Q: What does transition-state theory on HSE06-D3(BJ)//r²SCAN+rVV10 give for the reaction Ru(chd)(CO)2* + H2 → Ru(chd)(CO)2(H2) (which leaves the surface) on methylated amorphous SiO2 (a model of SiOCH), with 2.8 Si-CH3 and 1.4 OH per nm², carrying the product of Ru(chd)(CO)3 → Ru(chd)(CO)2* + CO (1.45 nm² cell, gas at 10 Pa) (remark: not checked against measurements; one patch of a glass that a learned potential made; the slab may have a lower form)?
A: The Arrhenius activation energy of the reaction from the adsorbed state (250 °C) is 0.34 eV, the log10 of the rate constant of the reaction from the adsorbed state in s⁻¹ (250 °C) is 8.7, the log10 of the reverse rate constant in s⁻¹ (250 °C) is 8.2, the log10 of the rate constant of desorption of the gaseous product in s⁻¹ (250 °C) is 12.9 and the log10 of the reaction probability per collision (250 °C) is -3.4.

Q: What does transition-state theory on ωB97M-V//r²SCAN+rVV10 give for the reaction [C5H9O2]* + HfCp(NMe2)3 → NMe2* + [C5H9O2]Hf(C5H5)(NMe2)2 (HfCp(NMe2)3 = (cyclopentadienyl)tris(dimethylamido)hafnium) at a full inhibitor layer of pivalic acid (bound by tBuCOOH + NH2* → C5H9O2* + NH3; 3.4 per nm²) on amorphous Si3N4, surface groups: 4.3 NH2/nm² + 4.3 NH/nm² (1.16 nm² cell, gas at 10 Pa) (remark: not checked against measurements; from a constrained structure, not a true saddle; its edge-sharing tetrahedra may be unusually reactive; one patch of a glass that a learned potential made; other bonds change too; the slab has a lower form; with estimated vibrations)?
A: The Arrhenius activation energy of the reaction from the adsorbed state (250 °C) is 6.46 eV, the log10 of the rate constant of the reaction from the adsorbed state in s⁻¹ (250 °C) is -51.3 and the log10 of the reaction probability per collision (250 °C) is -63.0.

Task: estimate the transition-state theory on rev-vdW-DF2//r²SCAN+rVV10 result for the reaction Hf(NEtMe)4 → C12H31HfN4* + H* (by C-H scission; Hf(NEtMe)4 = tetrakis(ethylmethylamido)hafnium) at a full inhibitor layer of acetylacetone (enol) (bound by Hacac → C5H7O2* + ½ H2; 2.7 per nm²), less one molecule per cell, on clean W(110) (1.48 nm² cell, gas at 10 Pa) (remark: not checked against measurements; an unconfirmed saddle; with estimated vibrations).
Answer: Arrhenius activation energy of the reaction from the adsorbed state (250 °C) 0.46 eV, log10 of the rate constant of the reaction from the adsorbed state in s⁻¹ (250 °C) 5.0 and log10 of the reaction probability per collision (250 °C) -7.8

Q: What does transition-state theory on rev-vdW-DF2//r²SCAN+rVV10 give for the reaction HfCl4 → HfCl3* + Cl* at a full inhibitor layer of trimethoxy(propyl)silane (bound by Si(nPr)(OMe)3 → SiC6H15O3* + ½ H2; 1.9 per nm²), less one molecule per cell, on clean Ru(0001) (1.57 nm² cell, gas at 10 Pa) (remark: not checked against measurements; with estimated vibrations)?
A: The Arrhenius activation energy of the reaction from the adsorbed state (250 °C) is 0.34 eV, the log10 of the rate constant of the reaction from the adsorbed state in s⁻¹ (250 °C) is 9.8, the log10 of the reverse rate constant in s⁻¹ (250 °C) is 12.0 and the log10 of the forward rate per site in s⁻¹, ignoring the reverse reaction (250 °C) is 4.1.